Compound, Symmetry, System, Functional, Surface energy [J/m2]
K3Na3Ge4O, P63mc, (11-20) surface, r²SCAN, 0.30
Ba5Ge3, P4/ncc, (112) surface plane, GGA-PBEsol, 0.47